With DFT (PBEsol), we obtain for monoclinic Cs₂HgPo₂ (C2/m) (+1.5% axial strain in the [001] direction) a d_max from Po to its first coordination shell of 2.715 Å and an average Poisson strain of -0.581 %.